Computed values

Q: What does LAK on r²SCAN geometries give for an O atom (bonded to 1 In and 3 Ga at 1.91 to 2.30 Å) in amorphous InGaZnO4 (cooled at 3 K/ps) (defect-free, quenched sample 7) (remark: such values missed their lab check; a learned potential made the glass)?
A: The quadrupole coupling C_Q of ¹⁷O is 2.61 MHz.